Computed values

compound	symmetry	system	functional	remark	result
cubic SiSe2	Pa-3, cubic	-	PBE+D3(BJ)	-	electronic density of states near the Fermi level (within about 0.4 eV) 0.402 states/eV per atom; energy difference ΔE with respect to the Ibam phase 330.6 meV atom⁻¹
hexagonal ReMo2NbS8	P-6m2, hexagonal	biaxial ε∥ = +0.8%, (0001) plane	PBE+D3(BJ)	-	electronic density of states near the Fermi level (within about 0.4 eV) 0.386 states/eV per atom; spin polarization P close to the Fermi level 9.26 %; strain energy 1.250 meV atom⁻¹; mean in-plane stress σ∥ (positive = tensile) 1.780 GPa
orthorhombic GaRu2	Cmmm, orthorhombic	-	GGA-PBE	-	electronic density of states near the Fermi level (within about 0.4 eV) 1.006 states/eV per atom
Mo5TiN6	P-3m1	on the lattice of Hf5TiN6	DFT-LDA	-	electronic density of states near the Fermi level (within about 0.4 eV) 0.793 states/eV per atom
TiPt3SSe7	P3m1	-1.2% biaxial strain in the (11-20) plane	PBE+D3(BJ)	-	electronic density of states near the Fermi level (within about 0.4 eV) 0.297 states/eV per atom; spin polarization P close to the Fermi level 11.22 %; highest spin moment of any atom 0.136 μ_B; strain energy 2.202 meV atom⁻¹; mean in-plane stress σ∥ (positive = tensile) -1.485 GPa
monoclinic Ti3HfGe2Si6	P2, monoclinic	under 12 GPa pressure	r2SCAN meta-GGA	-	electronic density of states near the Fermi level (within about 0.4 eV) 0.313 states/eV per atom
tetragonal Al2TiLa3O9	P4/mmm, tetragonal	-	GGA-PBEsol	-	electronic density of states near the Fermi level (within about 0.4 eV) 0.192 states/eV per atom; spin polarization P close to the Fermi level 24.01 %
orthorhombic NiCo3Si8	Cmmm, orthorhombic	biaxial ε∥ = -0.8%, (001) plane	GGA-PBEsol	-	electronic density of states near the Fermi level (within about 0.4 eV) 0.254 states/eV per atom; strain energy 1.839 meV atom⁻¹; mean in-plane stress σ∥ (positive = tensile) -2.864 GPa
monoclinic ZrSi5C5Sn	Cm, monoclinic	-	GGA-PBEsol	-	electronic density of states near the Fermi level (within about 0.4 eV) 0.160 states/eV per atom
orthorhombic Cu3Ba2ScO7	Pmmm, orthorhombic	-	GGA-PBEsol	doubtful	electronic density of states near the Fermi level (within about 0.4 eV) 0.294 states/eV per atom
orthorhombic AlCu2Ag	Imm2, orthorhombic	-	GGA-PBEsol	-	electronic density of states near the Fermi level (within about 0.4 eV) 0.287 states/eV per atom
orthorhombic MnPt2Fe	Pmmm, orthorhombic	-2% [010] uniaxial strain	GGA-PBEsol	-	electronic density of states near the Fermi level (within about 0.4 eV) 0.678 states/eV per atom; highest spin moment of any atom 3.398 μ_B; strain energy 3.455 meV atom⁻¹; axial stress under uniaxial loading (tensile positive) -3.949 GPa
orthorhombic ReMo2WS8	Pmm2, orthorhombic	+2.4% [010] uniaxial strain	GFN1-xTB (tight binding)	doubtful: it relaxed to a cell whose proportions differ from the given one's by over 8%	electronic density of states near the Fermi level (within about 0.4 eV) 0.213 states/eV per atom; strain energy 2.160 meV atom⁻¹; axial stress under uniaxial loading (tensile positive) 1.550 GPa
trigonal Mo5W3N8	P3m1, trigonal	under 6 GPa pressure	r2SCAN meta-GGA	-	electronic density of states near the Fermi level (within about 0.4 eV) 0.344 states/eV per atom
trigonal Co8WTaTi2	P3m1, trigonal	-	PBE+rVV10L	-	electronic density of states near the Fermi level (within about 0.4 eV) 1.492 states/eV per atom; spin polarization P close to the Fermi level -8.95 %; highest spin moment of any atom 0.891 μ_B
hexagonal Co4NbTa	P-6m2, hexagonal	AFM stacking of FM (11-20) layers	GGA-PBE	-	electronic density of states near the Fermi level (within about 0.4 eV) 1.517 states/eV per atom; energy difference ΔE relative to the calculation started from ferromagnetic (FM) order 2.20 meV per Co atom
TaW2MoS8	Pmm2	-	GFN1-xTB (tight binding)	-	electronic density of states near the Fermi level (within about 0.4 eV) 0.280 states/eV per atom
monoclinic Al8Cu3Co	C2, monoclinic	biaxial ε∥ = +1.5%, (001) plane	r2SCAN meta-GGA	-	electronic density of states near the Fermi level (within about 0.4 eV) 0.366 states/eV per atom
rhombohedral Nb2CN	R-3m, rhombohedral	-	optB86b-vdW	-	electronic density of states near the Fermi level (within about 0.4 eV) 0.321 states/eV per atom
trigonal Al3In3N4Sb2	P3m1, trigonal	-	PBE+D3	-	electronic density of states near the Fermi level (within about 0.4 eV) 0.204 states/eV per atom
monoclinic TaCrTe4	P2/m, monoclinic	spin-restricted	r2SCAN+rVV10	-	electronic density of states near the Fermi level (within about 0.4 eV) 0.743 states/eV per atom
tetragonal Nb2BiK3O9	P4mm, tetragonal	+3.6% biaxial (001) strain at constant perpendicular cell length	rSCAN	-	electronic density of states near the Fermi level (within about 0.4 eV) 0.196 states/eV per atom
tetragonal Ru2Sr3O7	I4/mmm, tetragonal	-4.5% axial strain along [110] at fixed cross-section	GGA-PBEsol	-	electronic density of states near the Fermi level (within about 0.4 eV) 0.557 states/eV per atom; spin polarization P close to the Fermi level 0.07 %; axial stress under uniaxial loading (tensile positive) -9.866 GPa
NbMo7N8	P3m1	-2% uniaxial strain along [0001]	GGA-PBEsol	-	electronic density of states near the Fermi level (within about 0.4 eV) 0.420 states/eV per atom; strain energy 8.069 meV atom⁻¹; axial stress under uniaxial loading (tensile positive) -12.90 GPa